Simulation summary

crystal; system; functional; remark; vertical optical transition energy for hole ionization at q = +2 [eV]
m-HfO2; substitutional La impurity at the Hf site, total magnetic moment 3 μB for q = +2 and 2 μB for q = +1; HSE06; "the same atoms are lower as another defect; the host also self-traps holes; such energies were too low in their lab check"; 1.49